When rutile TiO2 ((101) film at -1% biaxial strain, space group P21/c) is calculated with PBEsol (remark: not checked against measurements), the lowest zone-center optical phonon (24-atom cell, no LO-TO splitting) is 32 cm-1 and the highest zone-center optical phonon (24-atom cell, no LO-TO splitting) is 810 cm-1.